DFT results

Crystal; Space group; Functional; Result
BaMnSiSe4; P21/m; r2SCAN+rVV10; "mean on site force constant (Ba) 50 N/m; mean on site force constant (Mn) 70 N/m; mean on site force constant (Si) 245 N/m; mean on site force constant (Se) 112 N/m"
Bi2OS2; #12; r2SCAN+rVV10; "mean on site force constant (Bi) 156 N/m; mean on site force constant (O) 173 N/m; mean on site force constant (S) 91 N/m"